Calculated properties

Within r²SCAN+rVV10, the reaction H* → H(g) (desorption of a radical) at a surface Ga atom on otherwise clean GaAs(001)-c(4×4)α (a neighbouring As bears nothing, the dimer is the middle one of its block, 1.28 nm² cell) is found to have a length of the Ga-H bond before it breaks of 1.55 Å.